- Mn4CoNi3 (Fmm2): BLYP (remark: not the ground state; doubtful) computed bandgap 0.00 eV
- RuFe2Al3(110) surface (P4/mmm), 6.2-Å-thick slab: HSE magnetization M 0.89 μB per atom